Simulation summary

Nb2MoGa2 (space group P4/mbm), (100) surface, 10.1 Å film by optB88-vdW → work function φ 4.5 eV
Nb2MoRu (space group Fm-3m), W substituting for Mo, 1 in 8 by HSE06 hybrid DFT → average DOS within approximately ±0.4 eV of the Fermi level 0.299 states/eV per atom
NaB6C (space group Amm2) by PET-MAD-S 1.6 (machine-learned potential) → formation energy from the elements -0.2 eV per atom
RuRh8, slab model of the (100) surface, approx. thickness: 8 Å, orientation: {110} (parent cubic basis), substitution: Ni for outermost Rh by HSE06 hybrid DFT → theoretical E_g 0.0 eV